First-principles data

tetragonal barium molybdate(0 0 1) surface | r2SCAN+U | ionization energy: 7.13 eV
TlPr3O6 in Ia-3, (111) surface | r2SCAN (remark: 4f levels left out) | ionization energy: 5.38 eV
In4CdSb4S(11-20) surface in R3m, #160 | r2SCAN+rVV10 | ionization energy: 4.91 eV
LaTeCl(0 0 1) surface in Pnma, #62 | r2SCAN+rVV10 | ionization energy: 5.96 eV
Ca2SnO4 in Pbam, (111) surface | r2SCAN | ionization energy: 5.02 eV
Rh2O3 in Pbcn, (100) surface | r2SCAN | ionization energy: 4.82 eV
Sc2GeS4(1 0 0) surface in Pnma, #62 | r2SCAN | ionization energy: 5.59 eV
zinc cobaltite(1 0 0) surface in Fd-3m, #227, non-spin-polarized | r2SCAN | ionization energy: 4.62 eV
ludwigite-type Ni2CrO5B(2 0 1) surface | r2SCAN+U | ionization energy: 5.00 eV
KNbO8P2(0 0 1) surface in P2_1/c, #14 | r2SCAN | ionization energy: 7.43 eV
HfSe2S(0 0 1) surface in P2_1/m, #11 | r2SCAN+rVV10 | ionization energy: 5.77 eV
Rb2MoO4 in C2/m, (001) surface | r2SCAN | ionization energy: 6.62 eV
Pr3Si2S8I(2 0 -1) surface in C2/c, #15 | r2SCAN+rVV10 (remark: 4f levels left out) | ionization energy: 6.45 eV
cubic magnesium stannide(1 1 1) surface | r2SCAN | ionization energy: 3.39 eV
TaAcO4(0 1 0) surface in Cmc2_1, #36 | r2SCAN | ionization energy: 6.48 eV
monocalcium aluminate(0 1 0) surface in P2_1/m, #11 | r2SCAN | ionization energy: 5.61 eV